Calculated properties

a-InGaZnO4 obtained at a quenching rate of 270 K ps⁻¹, O atom (bonded to 2 In and 2 Zn; 3.00 Å from the defect) at an O vacancy holding one H (charge -1; as H on metal; the missing O was bonded to 1 In, 1 Ga and 1 Zn; nearest metals Zn at 1.5 Å, Ga at 2.0 Å, In at 2.8 Å, In at 3.2 Å and Ga at 3.3 Å) by HSE06 on r2SCAN geometries (remark: such values missed their lab check; a learned potential made the glass; it may ionize in a larger cell; metals trap two of the electrons, and in HSE06 such forms are almost never as stable as charge +1) -> ¹⁷O quadrupolar coupling constant C_Q -2.36 MHz